Within PBEsol, Ta2Nb4AsP5 in Cm is found to have a mean atomic volume of 15.8 Å3/atom.

Within r2SCAN, Ru7Al2 in P-3m1 (on the lattice of Fe7Al2) (remark: doubtful) is found to have a frequency of the lowest Γ-point optical mode (negative values denote imaginary frequencies) of 110.6 cm-1.

VWTiRu in F-43m was studied in HSE06, where its calculated band-gap energy equals 0.00 eV.

Within PBEsol, Ta2Pd in I4/mmm (remark: without LO-TO splitting) is found to have a maximum zone-center phonon frequency (no LO-TO splitting) of 174 cm-1.